| formula | symmetry | system | theory | surface energy per unit area [J m⁻²] |
|---|---|---|---|---|
| Al2AgPr | R-3m | (02-21)-oriented surface | r2SCAN meta-GGA | 1.1 |
| Al<sub>4</sub>Fe<sub>3</sub>Mn<sub>2</sub> | I4/mmm, #139 | (0 0 1) facet | r2SCAN meta-GGA | 2.5 |